According to r2SCAN with half a core hole, an O atom (neighbours Ga at 1.77 Å (which has 4 O), Zn at 1.89 Å (3 O), Zn at 1.97 Å (4 O); 2.94 Å from the defect) at an O vacancy (charge +2; the missing O was bonded to 3 Ga; nearest metals Ga at 2.3 Å, Ga at 2.3 Å, Ga at 2.9 Å, Zn at 3.0 Å and Ga at 3.0 Å) in a-InGaZnO (In:Ga:Zn = 1:4:1) (broadening = 1 eV, energy calibrated to expt. ZnO peak) (remark: such values missed their lab check; a learned potential made the glass; includes a lasting rearrangement of the glass) has a rising-edge energy at 0.25 Mb in the O K-edge absorption spectrum of 532.27 eV, a center of gravity of the O K-edge absorption from 528 to 548 eV of 539.04 eV, an energy of the 1st of 3 peaks in the oxygen K-edge X-ray absorption spectrum of 534.9 eV, an O K-edge photoabsorption peak location (no. 2 of 3) of 537.3 eV and an energy of the 3rd of 3 peaks in the O K-edge XAS spectrum of 543.3 eV.

At the r2SCAN with half a core hole level, an O atom (neighbours In at 2.09 Å (which has 5 O), In at 2.15 Å (5 O), In at 2.19 Å (5 O), In at 2.31 Å (6 O)) in a-In₂O₃ (pristine structure from quench run 7, 1 eV line broadening, absolute energy scale set by the measured peak of ZnO) (remark: such values missed their lab check; a learned potential made the glass) shows a rising-edge energy at 0.25 Mb in the O K-edge absorption spectrum of 531.20 eV, a center of gravity of the O K-edge absorption from 528 to 548 eV of 538.71 eV, an energy of the 1st of 2 peaks in the oxygen K-edge X-ray absorption spectrum of 533.0 eV and an O K-edge photoabsorption peak location (no. 2 of 2) of 540.2 eV.

According to LAK with a full core hole on r2SCAN geometries, an O atom (neighbours Ga at 1.79 Å (which has 4 O), Zn at 2.05 Å (4 O), In at 2.15 Å (5 O), Zn at 2.39 Å (4 O)) in a-InGaZnO (In:Ga:Zn = 1:1:2) (pristine structure from quench run 7, 1 eV line broadening, absolute energy scale set by the measured peak of ZnO) (remark: such values missed their lab check; a learned potential made the glass) has a rising-edge energy at 0.25 Mb in the O K-edge absorption spectrum of 531.37 eV, a center of gravity of the O K-edge absorption from 528 to 548 eV of 538.61 eV, an energy of the 1st of 3 peaks in the oxygen K-edge X-ray absorption spectrum of 532.6 eV, an O K-edge photoabsorption peak location (no. 2 of 3) of 534.7 eV and an energy of the 3rd of 3 peaks in the O K-edge XAS spectrum of 538.3 eV.

At the LAK with a full core hole on r2SCAN geometries level, an O atom (neighbours Ga at 1.85 Å (which has 4 O), In at 2.02 Å (5 O), In at 2.08 Å (5 O)) in amorphous InGaZnO4 of low density (5.24 g/cm³) (defect-free, quenched sample 6, 1 eV broadening, energy scale calibrated to ZnO's measured peak) (remark: such values missed their lab check; a learned potential made the glass) shows a rising-edge energy at 0.25 Mb in the O K-edge absorption spectrum of 531.70 eV, a center of gravity of the O K-edge absorption from 528 to 548 eV of 538.50 eV, an energy of the 1st of 4 peaks in the oxygen K-edge X-ray absorption spectrum of 532.8 eV, an O K-edge photoabsorption peak location (no. 2 of 4) of 535.9 eV, an energy of the 3rd of 4 peaks in the O K-edge XAS spectrum of 538.6 eV and an O K-edge XANES peak energy (peak 4 of 4) of 545.8 eV.

At the r2SCAN with half a core hole level, the mean spectrum of 8 random O atoms in amorphous Ga-Zn mixed oxide with a molar Ga-to-Zn ratio of 1:2 (pristine structure from quench run 5, 1 eV line broadening, absolute energy scale set by the measured peak of ZnO) (remark: such values missed their lab check; a learned potential made the glass) shows a rising-edge energy at 0.25 Mb in the O K-edge absorption spectrum of 532.39 eV, a center of gravity of the O K-edge absorption from 528 to 548 eV of 539.02 eV and a position of the only O K-edge absorption peak of 536.1 eV.

According to r2SCAN with half a core hole, an O atom (neighbours Ga at 1.99 Å (which has 5 O), Ga at 2.02 Å (5 O), Zn at 2.12 Å (4 O), In at 2.25 Å (6 O)) in a-InGaZnO (In:Ga:Zn = 3:1:2) (pristine structure from quench run 7, 1 eV line broadening, absolute energy scale set by the measured peak of ZnO) (remark: such values missed their lab check; a learned potential made the glass) has a rising-edge energy at 0.25 Mb in the O K-edge absorption spectrum of 531.95 eV, a center of gravity of the O K-edge absorption from 528 to 548 eV of 538.95 eV, an energy of the 1st of 4 peaks in the oxygen K-edge X-ray absorption spectrum of 534.7 eV, an O K-edge photoabsorption peak location (no. 2 of 4) of 536.0 eV, an energy of the 3rd of 4 peaks in the O K-edge XAS spectrum of 540.3 eV and an O K-edge XANES peak energy (peak 4 of 4) of 546.0 eV.

According to LAK with a full core hole on r2SCAN geometries, an O atom (neighbours Ga at 1.86 Å (which has 4 O), Ga at 1.87 Å (4 O), Zn at 1.97 Å (4 O); 2.23 Å from the defect) at an O vacancy (charge +2; the missing O was bonded to 2 Ga and 1 Zn; nearest metals Ga at 2.0 Å, Zn at 2.4 Å, Ga at 2.9 Å, Ga at 3.0 Å and Ga at 3.1 Å) in amorphous Ga-Zn mixed oxide with a molar Ga-to-Zn ratio of 5:1 (broadening = 1 eV, energy calibrated to expt. ZnO peak) (remark: such values missed their lab check; a learned potential made the glass; includes a lasting rearrangement of the glass) has a rising-edge energy at 0.25 Mb in the O K-edge absorption spectrum of 532.79 eV, a center of gravity of the O K-edge absorption from 528 to 548 eV of 538.52 eV, an energy of the 1st of 2 peaks in the oxygen K-edge X-ray absorption spectrum of 534.2 eV and an O K-edge photoabsorption peak location (no. 2 of 2) of 536.5 eV.

According to r2SCAN with a full core hole, the mean spectrum of 8 random O atoms in amorphous In-Zn mixed oxide with a molar In-to-Zn ratio of 2:1 (pristine structure from quench run 8, 1 eV line broadening, absolute energy scale set by the measured peak of ZnO) (remark: such values missed their lab check; a learned potential made the glass) has a rising-edge energy at 0.25 Mb in the O K-edge absorption spectrum of 531.59 eV, a center of gravity of the O K-edge absorption from 528 to 548 eV of 538.34 eV, an energy of the 1st of 2 peaks in the oxygen K-edge X-ray absorption spectrum of 533.4 eV and an O K-edge photoabsorption peak location (no. 2 of 2) of 536.8 eV.

At the LAK with a full core hole on r2SCAN geometries level, an O atom (neighbours Zn at 1.94 Å (which has 4 O), Zn at 1.95 Å (4 O), Zn at 2.00 Å (4 O), Zn at 2.16 Å (5 O)) in amorphous Ga-Zn mixed oxide with a molar Ga-to-Zn ratio of 1:5 (pristine structure from quench run 7, 1 eV line broadening, absolute energy scale set by the measured peak of ZnO) (remark: such values missed their lab check; a learned potential made the glass) shows a rising-edge energy at 0.25 Mb in the O K-edge absorption spectrum of 531.97 eV, a center of gravity of the O K-edge absorption from 528 to 548 eV of 538.12 eV, an energy of the 1st of 2 peaks in the oxygen K-edge X-ray absorption spectrum of 534.5 eV and an O K-edge photoabsorption peak location (no. 2 of 2) of 541.3 eV.

At the LAK with a full core hole on r2SCAN geometries level, an O atom (neighbours Ga at 1.82 Å (which has 4 O), Ga at 1.97 Å (4 O), In at 2.10 Å (5 O); 2.28 Å from the defect) at an O vacancy (charge +2; the missing O was bonded to 1 In and 2 Ga; nearest metals Ga at 2.2 Å, In at 2.3 Å, Ga at 2.7 Å, Ga at 2.9 Å and Ga at 3.3 Å) in amorphous In-Ga oxide (In:Ga = 1:5) (1 eV broadening, energy scale calibrated to ZnO's measured peak) (remark: such values missed their lab check; a learned potential made the glass) shows a rising-edge energy at 0.25 Mb in the O K-edge absorption spectrum of 531.44 eV, a center of gravity of the O K-edge absorption from 528 to 548 eV of 538.44 eV, an energy of the 1st of 3 peaks in the oxygen K-edge X-ray absorption spectrum of 531.5 eV, an O K-edge photoabsorption peak location (no. 2 of 3) of 533.9 eV and an energy of the 3rd of 3 peaks in the O K-edge XAS spectrum of 537.7 eV.

At the r2SCAN with half a core hole level, an O atom (neighbours Ga at 2.11 Å (which has 5 O), In at 2.18 Å (6 O), In at 2.18 Å (6 O), In at 2.31 Å (5 O)) in amorphous In-Ga mixed oxide with a molar In-to-Ga ratio of 1:2 (pristine structure from quench run 2, 1 eV line broadening, absolute energy scale set by the measured peak of ZnO) (remark: such values missed their lab check; a learned potential made the glass) shows a rising-edge energy at 0.25 Mb in the O K-edge absorption spectrum of 531.18 eV, a center of gravity of the O K-edge absorption from 528 to 548 eV of 538.27 eV, an energy of the 1st of 3 peaks in the oxygen K-edge X-ray absorption spectrum of 533.6 eV, an O K-edge photoabsorption peak location (no. 2 of 3) of 535.4 eV and an energy of the 3rd of 3 peaks in the O K-edge XAS spectrum of 538.2 eV.

According to r2SCAN with a full core hole, an O atom (of a hydroxyl; neighbours In at 2.20 Å (which has 6 O), In at 2.20 Å (7 O), In at 2.48 Å (6 O); H at 0.989 Å; 0.99 Å from the defect) at interstitial H (charge +1; as a hydroxyl; nearest metals In at 2.5 Å, In at 2.6 Å, Ga at 2.6 Å, In at 3.0 Å and In at 3.3 Å) in amorphous In-Ga mixed oxide with a molar In-to-Ga ratio of 2:1 (broadening = 1 eV, energy calibrated to expt. ZnO peak) (remark: such values missed their lab check; a learned potential made the glass) has a rising-edge energy at 0.25 Mb in the O K-edge absorption spectrum of 533.36 eV, a center of gravity of the O K-edge absorption from 528 to 548 eV of 539.24 eV, an energy of the 1st of 3 peaks in the oxygen K-edge X-ray absorption spectrum of 534.9 eV, an O K-edge photoabsorption peak location (no. 2 of 3) of 536.7 eV and an energy of the 3rd of 3 peaks in the O K-edge XAS spectrum of 538.4 eV.

At the r2SCAN with half a core hole level, an O atom (neighbours Zn at 1.99 Å (which has 4 O), In at 2.14 Å (6 O), In at 2.17 Å (6 O), In at 2.17 Å (5 O)) in amorphous In-Zn mixed oxide with a molar In-to-Zn ratio of 1:2 (pristine structure from quench run 1, 1 eV line broadening, absolute energy scale set by the measured peak of ZnO) (remark: such values missed their lab check; a learned potential made the glass) shows a rising-edge energy at 0.25 Mb in the O K-edge absorption spectrum of 531.66 eV, a center of gravity of the O K-edge absorption from 528 to 548 eV of 538.65 eV, an energy of the 1st of 2 peaks in the oxygen K-edge X-ray absorption spectrum of 534.2 eV and an O K-edge photoabsorption peak location (no. 2 of 2) of 539.6 eV.

According to LAK with a full core hole on r2SCAN geometries, an O atom (of a hydroxyl; neighbours Ga at 1.97 Å (which has 5 O), In at 2.22 Å (6 O), In at 2.47 Å (6 O); H at 0.975 Å; 0.97 Å from the defect) at interstitial H (charge +1; as a hydroxyl; nearest metals Ga at 2.4 Å, In at 2.6 Å, Ga at 2.7 Å, Ga at 2.7 Å and In at 3.2 Å) in a-InGaZnO (In:Ga:Zn = 3:2:1) (broadening = 1 eV, energy calibrated to expt. ZnO peak) (remark: such values missed their lab check; a learned potential made the glass) has a rising-edge energy at 0.25 Mb in the O K-edge absorption spectrum of 533.68 eV, a center of gravity of the O K-edge absorption from 528 to 548 eV of 539.47 eV, an energy of the 1st of 2 peaks in the oxygen K-edge X-ray absorption spectrum of 537.0 eV and an O K-edge photoabsorption peak location (no. 2 of 2) of 540.2 eV.

At the r2SCAN with a full core hole level, an O atom (neighbours In at 2.03 Å (which has 6 O), In at 2.07 Å (5 O), In at 2.10 Å (6 O)) in amorphous In-Zn mixed oxide with a molar In-to-Zn ratio of 1:3 (pristine structure from quench run 7, 1 eV line broadening, absolute energy scale set by the measured peak of ZnO) (remark: such values missed their lab check; a learned potential made the glass) shows a rising-edge energy at 0.25 Mb in the O K-edge absorption spectrum of 531.41 eV, a center of gravity of the O K-edge absorption from 528 to 548 eV of 538.51 eV, an energy of the 1st of 4 peaks in the oxygen K-edge X-ray absorption spectrum of 533.0 eV, an O K-edge photoabsorption peak location (no. 2 of 4) of 538.6 eV, an energy of the 3rd of 4 peaks in the O K-edge XAS spectrum of 542.9 eV and an O K-edge XANES peak energy (peak 4 of 4) of 547.1 eV.

At the LAK with a full core hole on r2SCAN geometries level, an O atom (neighbours Ga at 1.84 Å (which has 4 O), Ga at 1.88 Å (4 O), Ga at 1.92 Å (5 O); 1.85 Å from the defect) at an O vacancy (charge +2; the missing O was bonded to 2 Ga and 1 Zn; nearest metals Ga at 1.9 Å, Ga at 2.2 Å, Zn at 2.5 Å, Ga at 3.4 Å and Ga at 3.5 Å) in amorphous Ga-Zn oxide (Ga:Zn = 2:1) (1 eV broadening, energy scale calibrated to ZnO's measured peak) (remark: such values missed their lab check; a learned potential made the glass) shows a rising-edge energy at 0.25 Mb in the O K-edge absorption spectrum of 533.12 eV, a center of gravity of the O K-edge absorption from 528 to 548 eV of 538.83 eV, an energy of the 1st of 2 peaks in the oxygen K-edge X-ray absorption spectrum of 535.2 eV and an O K-edge photoabsorption peak location (no. 2 of 2) of 546.0 eV.

At the LAK with a full core hole on r2SCAN geometries level, an O atom (neighbours In at 2.06 Å (which has 5 O), In at 2.17 Å (6 O), Zn at 2.17 Å (5 O), In at 2.18 Å (6 O)) in a-InGaZnO (In:Ga:Zn = 4:2:3) (pristine structure from quench run 6, 1 eV line broadening, absolute energy scale set by the measured peak of ZnO) (remark: such values missed their lab check; a learned potential made the glass) shows a rising-edge energy at 0.25 Mb in the O K-edge absorption spectrum of 531.53 eV, a center of gravity of the O K-edge absorption from 528 to 548 eV of 538.46 eV, an energy of the 1st of 4 peaks in the oxygen K-edge X-ray absorption spectrum of 533.8 eV, an O K-edge photoabsorption peak location (no. 2 of 4) of 538.2 eV, an energy of the 3rd of 4 peaks in the O K-edge XAS spectrum of 540.0 eV and an O K-edge XANES peak energy (peak 4 of 4) of 541.9 eV.

According to r2SCAN with a full core hole, an O atom (neighbours Zn at 1.92 Å (which has 4 O), In at 2.10 Å (6 O), In at 2.15 Å (6 O), In at 2.25 Å (6 O)) in amorphous In-Ga-Zn oxide (In:Ga:Zn = 2:1:3) (defect-free, quenched sample 1, rearranged to a lower form, 1 eV broadening, energy scale calibrated to ZnO's measured peak) (remark: such values missed their lab check; a learned potential made the glass) has a rising-edge energy at 0.25 Mb in the O K-edge absorption spectrum of 531.94 eV, a center of gravity of the O K-edge absorption from 528 to 548 eV of 538.80 eV, an energy of the 1st of 2 peaks in the oxygen K-edge X-ray absorption spectrum of 533.8 eV and an O K-edge photoabsorption peak location (no. 2 of 2) of 541.8 eV.

According to LAK with a full core hole on r2SCAN geometries, an O atom (of a hydroxyl; neighbours In at 2.18 Å (which has 6 O), In at 2.35 Å (6 O), In at 2.36 Å (6 O); H at 0.974 Å; 0.97 Å from the defect) at interstitial H (charge +1; as a hydroxyl; nearest metals In at 2.7 Å, In at 2.8 Å, In at 2.9 Å, In at 2.9 Å and In at 3.0 Å) in a-InGaZnO (In:Ga:Zn = 2:3:1) (broadening = 1 eV, energy calibrated to expt. ZnO peak) (remark: such values missed their lab check; a learned potential made the glass) has a rising-edge energy at 0.25 Mb in the O K-edge absorption spectrum of 533.55 eV, a center of gravity of the O K-edge absorption from 528 to 548 eV of 538.92 eV, an energy of the 1st of 4 peaks in the oxygen K-edge X-ray absorption spectrum of 536.4 eV, an O K-edge photoabsorption peak location (no. 2 of 4) of 538.9 eV, an energy of the 3rd of 4 peaks in the O K-edge XAS spectrum of 542.0 eV and an O K-edge XANES peak energy (peak 4 of 4) of 543.9 eV.

According to LAK with a full core hole on r2SCAN geometries, an O atom (neighbours Ga at 1.84 Å (which has 4 O), Ga at 1.84 Å (4 O), Zn at 2.01 Å (4 O)) in amorphous Ga-Zn mixed oxide with a molar Ga-to-Zn ratio of 1:1 (pristine structure from quench run 8, 1 eV line broadening, absolute energy scale set by the measured peak of ZnO) (remark: such values missed their lab check; a learned potential made the glass) has a rising-edge energy at 0.25 Mb in the O K-edge absorption spectrum of 532.61 eV, a center of gravity of the O K-edge absorption from 528 to 548 eV of 538.59 eV, an energy of the 1st of 3 peaks in the oxygen K-edge X-ray absorption spectrum of 535.0 eV, an O K-edge photoabsorption peak location (no. 2 of 3) of 537.0 eV and an energy of the 3rd of 3 peaks in the O K-edge XAS spectrum of 545.1 eV.

At the r2SCAN with half a core hole level, an O atom (neighbours Zn at 1.88 Å (which has 4 O), Zn at 1.94 Å (4 O), Zn at 2.02 Å (4 O), In at 2.15 Å (6 O)) in amorphous In-Zn mixed oxide with a molar In-to-Zn ratio of 1:5 (pristine structure from quench run 4, 1 eV line broadening, absolute energy scale set by the measured peak of ZnO) (remark: such values missed their lab check; a learned potential made the glass) shows a rising-edge energy at 0.25 Mb in the O K-edge absorption spectrum of 532.12 eV, a center of gravity of the O K-edge absorption from 528 to 548 eV of 539.07 eV, an energy of the 1st of 2 peaks in the oxygen K-edge X-ray absorption spectrum of 535.0 eV and an O K-edge photoabsorption peak location (no. 2 of 2) of 537.7 eV.

According to LAK with a full core hole on r2SCAN geometries, an O atom (neighbours Zn at 1.94 Å (which has 3 O), Zn at 1.98 Å (4 O), Zn at 1.98 Å (4 O), In at 2.16 Å (5 O); 3.17 Å from the defect) at an O vacancy (charge +2; the missing O was bonded to 1 In and 2 Zn; nearest metals In at 2.2 Å, Zn at 2.7 Å, Zn at 2.8 Å, Zn at 2.8 Å and Zn at 3.0 Å) in amorphous In-Ga-Zn oxide (In:Ga:Zn = 5:1:6) (1 eV broadening, energy scale calibrated to ZnO's measured peak) (remark: such values missed their lab check; a learned potential made the glass; includes a lasting rearrangement of the glass) has a rising-edge energy at 0.25 Mb in the O K-edge absorption spectrum of 532.00 eV, a center of gravity of the O K-edge absorption from 528 to 548 eV of 538.39 eV, an energy of the 1st of 2 peaks in the oxygen K-edge X-ray absorption spectrum of 534.2 eV and an O K-edge photoabsorption peak location (no. 2 of 2) of 541.4 eV.

At the r2SCAN with half a core hole level, a random O atom in a-InGaZnO (In:Ga:Zn = 2:1:2) (no defects introduced) (remark: such values missed their lab check; a learned potential made the glass) shows a mean E_onset at the O K edge (3 sites bonded to 2 In + 2 Ga, threshold 0.25 Mb, broadening 1 eV, calibrated to expt. ZnO peak) of 532.18 eV, an onset energy E_onset of the O K absorption edge at 0.25 Mb (average of the 5 sites with a first coordination shell of 2 In, 1 Ga and 1 Zn, 1 eV broadening, calibrated against the measured ZnO peak) of 531.90 eV, a mean E_onset at the O K edge (8 sites bonded to 2 In + 2 Zn, threshold 0.25 Mb, broadening 1 eV, calibrated to expt. ZnO peak) of 531.65 eV, a mean E_onset at the O K edge (7 sites bonded to 3 In + 1 Zn, threshold 0.25 Mb, broadening 1 eV, calibrated to expt. ZnO peak) of 531.34 eV, an onset energy E_onset of the O K absorption edge at 0.25 Mb (average of the 6 sites with a first coordination shell of 1 In, 1 Ga and 1 Zn, 1 eV broadening, calibrated against the measured ZnO peak) of 531.93 eV and an onset energy E_onset of the O K absorption edge at 0.25 Mb (average of the 3 sites with a first coordination shell of 1 In, 1 Ga and 2 Zn, 1 eV broadening, calibrated against the measured ZnO peak) of 532.02 eV.

At the LAK with a full core hole on r2SCAN geometries level, an O atom (neighbours Zn at 2.00 Å (which has 4 O), In at 2.14 Å (5 O), In at 2.15 Å (5 O), In at 2.36 Å (6 O)) in amorphous In-Ga-Zn oxide (In:Ga:Zn = 4:1:1) (defect-free, quenched sample 6, 1 eV broadening, energy scale calibrated to ZnO's measured peak) (remark: such values missed their lab check; a learned potential made the glass) shows a rising-edge energy at 0.25 Mb in the O K-edge absorption spectrum of 531.76 eV, a center of gravity of the O K-edge absorption from 528 to 548 eV of 537.90 eV, an energy of the 1st of 2 peaks in the oxygen K-edge X-ray absorption spectrum of 534.1 eV and an O K-edge photoabsorption peak location (no. 2 of 2) of 537.8 eV.